With DFT (PBE), we obtain for a slab cut parallel to the (001) plane of chromium metal (about 10 Å thick, with Co for the outermost Cr) a near-Fermi-level density of states (DOS, window half-width ≈ 0.2 eV) of 0.956 states/eV per atom, a spin polarization near the Fermi level of 12.78 % and a largest on-site spin moment of 1.148 Bohr magnetons.

With DFT (PBE), we obtain for the (0001) surface plane of C40 tantalum digermanide (11.3 Å film) a near-Fermi-level density of states (DOS, window half-width ≈ 0.2 eV) of 0.707 states/eV per atom.

With r2SCAN meta-GGA, we obtain for Cd2EuAs2 (P-3m1) (remark: doubtful) a near-Fermi-level density of states (DOS, window half-width ≈ 0.2 eV) of 0.093 states/eV per atom and a spin polarization near the Fermi level of 79.88 %.

With DFT (PBEsol), we obtain for copper aluminum telluride (R-3m) a near-Fermi-level density of states (DOS, window half-width ≈ 0.2 eV) of 0.479 states/eV per atom and a mean Fermi speed of 5.922 10⁵ m/s.

Calculations on the (100) surface plane of umangite (Cu3Se2) (12.5 Å film) with rVV10 yield a near-Fermi-level density of states (DOS, window half-width ≈ 0.2 eV) of 0.679 states/eV per atom.

With DFT (PBEsol), we obtain for the (101) surface plane of C16 CuAl2 (5.7 Å film) a near-Fermi-level density of states (DOS, window half-width ≈ 0.2 eV) of 0.329 states/eV per atom.

Calculations on a sheet of 3R-NbS2 (R3m) (3 layers) with rev-vdW-DF2 yield a near-Fermi-level density of states (DOS, window half-width ≈ 0.2 eV) of 0.915 states/eV per atom.

With DFT (PBE), we obtain for a slab cut parallel to the (001) plane of titanium disilicide (about 11 Å thick, with Zr for the outermost Ti) a near-Fermi-level density of states (DOS, window half-width ≈ 0.2 eV) of 0.468 states/eV per atom.

Calculations on the (010) surface plane of WNb (Cmme) (4.6 Å film) with DFT-LDA yield a near-Fermi-level density of states (DOS, window half-width ≈ 0.2 eV) of 1.200 states/eV per atom.

Calculations on the (100) surface plane of FeCo (Cmmm) (9.9 Å film) with DFT-LDA yield a near-Fermi-level density of states (DOS, window half-width ≈ 0.2 eV) of 1.185 states/eV per atom, a spin polarization near the Fermi level of -64.95 % and a largest on-site spin moment of 3.028 Bohr magnetons.

With DFT (PBEsol), we obtain for the (010) surface plane of orthorhombic palladium monosilicide (6.8 Å film) a near-Fermi-level density of states (DOS, window half-width ≈ 0.2 eV) of 0.319 states/eV per atom.

Experimentally, Fe0.5Ni0.5 (alloy, Fm-3m) has an ordered moment of 2.6 μB (for Fe, neutron diffraction and magnetometry). Calculations on FeNi (P4/nmm) with DFT-LDA yield a near-Fermi-level density of states (DOS, window half-width ≈ 0.2 eV) of 0.950 states/eV per atom, a mean Fermi speed of 2.950 10⁵ m/s, a spin polarization near the Fermi level of -37.65 % and a largest on-site spin moment of 2.468 Bohr magnetons.